Computed values

* RuHfI6 (P-31m), (0001) plane strained biaxially by +0.75%: PET-MAD-S 1.6+D3(BJ) (machine-learned potential) (remark: without LO-TO splitting) maximum zone-center phonon frequency (no LO-TO splitting) 197 1/cm
* YTiP2 (R-3m): GGA-PBEsol (remark: without LO-TO splitting) maximum zone-center phonon frequency (no LO-TO splitting) 354 1/cm